## TiNiCu (I4mm, No. 107)
r2SCAN+rVV10 results
mean atomic volume: 12 Å³ per atom

## TiMo2 (Cmmm)
DFT (PBEsol) results
mean atomic volume: 15 Å³ per atom

## Ga4P3N (R3m, No. 160)
r2SCAN meta-GGA results
remark: without LO-TO splitting
maximum zone-center phonon frequency (no LO-TO splitting): 592 1/cm

## Pb2SeTe (R-3m, No. 166)
DFT (PBEsol) results
lowest optical-branch frequency at the BZ center (negative for an imaginary mode): 36.95 1/cm

## SrB2PtO6 (R-3, No. 148), (11-20)-plane biaxial strain: +3%, cell clamped out of plane
PET-MAD-S 1.6 (machine-learned potential) results
total energy per atom referenced to zero strain: 16.16 meV per atom
direction-averaged in-plane stress σ_ip (positive for tension): 6.944 GPa

## Mo3Cr5 (P4/mmm)
PET-OMat-S (machine-learned potential) results
lowest optical-branch frequency at the BZ center (negative for an imaginary mode): 80.98 1/cm

## Mg3Pd3Zn2 (Immm, No. 71)
mBEEF results
DOS near E_F (about ±0.4 eV): 0.244 states/eV per atom

## Na2MoO2S2 (C2/c, No. 15)
SevenNet-l3i5 (machine-learned potential) results
remark: doubtful: it relaxed to a cell whose proportions differ from the given one's by over 8%
lowest optical-branch frequency at the BZ center (negative for an imaginary mode): 50.53 1/cm

## AlB3As4 (R3m, No. 160), under 20 GPa
PET-MAD-S 1.6 (machine-learned potential) results
remark: without LO-TO splitting
maximum zone-center phonon frequency (no LO-TO splitting): 775 1/cm

## Sn2SSe3 (Pmn2_1, No. 31)
PET-OMAD-S+D3(BJ) (machine-learned potential) results
Hill shear modulus: 24.18 GPa
Young's modulus E in the Hill approximation: 61.27 GPa
VRH Poisson's ratio: 0.267

## chalcopyrite copper aluminum sulfide (I-42d, No. 122), under 4 GPa
DFT (PBEsol) results
volumetric strain: -3.949 %

## SnSeTe (P-3m1), -1.5% biaxial strain in the (0001) plane
rVV10 results
DOS near E_F (about ±0.2 eV): 0.644 states/eV per atom
total energy per atom referenced to zero strain: 1.226 meV per atom
direction-averaged in-plane stress σ_ip (positive for tension): -0.431 GPa

## magnesium pyrovanadate (Mg2V2O7) (P-1, No. 2), uniaxially strained by +1.6% along [100]
r2SCAN meta-GGA results
lowest optical-branch frequency at the BZ center (negative for an imaginary mode): 65.97 1/cm
average high-frequency dielectric constant: 3.774
n_∞ (orientational average): 1.943

## Nb3Mo4Cu (I4/mmm, No. 139)
DFT (PBEsol) results
DOS near E_F (about ±0.2 eV): 0.904 states/eV per atom
Hill shear modulus: 62.57 GPa
Young's modulus E in the Hill approximation: 171.5 GPa
single-crystal elastic constant C11: 317.7 GPa
single-crystal elastic constant C12: 171.2 GPa
single-crystal elastic constant C13: 174.9 GPa

## Ir5RhSi4 (C2/m, No. 12), under biaxial strain of +2.4% in the (001) plane
optB88-vdW results
calculated energy gap: 0.0 eV

## La2Ag3Al (Cm, No. 8)
HSE06 hybrid DFT results
calculated energy gap: 0.0 eV

## Mn5Ga (Cmmm)
PET-OMat-S (machine-learned potential) results
ΔE_f: 0.0 eV/atom

## Zr3Mo2 (R-3m)
DFT (PBEsol) results
bulk modulus B_0: 138 GPa

## WIr5Al4 (P4/mmm, No. 123)
r2SCAN meta-GGA results
DOS near E_F (about ±0.2 eV): 0.258 states/eV per atom

## TiTaW2 (F-43m, No. 216)
HSE06 hybrid DFT results
bulk modulus B_0: 238 GPa

## Pb2NiF6 (P-3, No. 147), keeping the Sn2NiF6 lattice
rVV10 results
remark: without LO-TO splitting
maximum zone-center phonon frequency (no LO-TO splitting): 406 1/cm

## Sc4C2SbAs (P-6m2, No. 187)
PET-OMat-S (machine-learned potential) results
Hill shear modulus: 64.41 GPa
Young's modulus E in the Hill approximation: 159.5 GPa
single-crystal elastic constant C11: 183.3 GPa
single-crystal elastic constant C12: 76.08 GPa
single-crystal elastic constant C13: 40.48 GPa
single-crystal elastic constant C33: 232.2 GPa

## PbTiTeO6 (P312, No. 149)
DFT (PBEsol) results
lowest optical-branch frequency at the BZ center (negative for an imaginary mode): 59.19 1/cm
average high-frequency dielectric constant: 5.251
n_∞ (orientational average): 2.291

## Mg3Ti4Al (P4/mmm, No. 123)
DFT (PBEsol) results
bulk modulus B_0: 83 GPa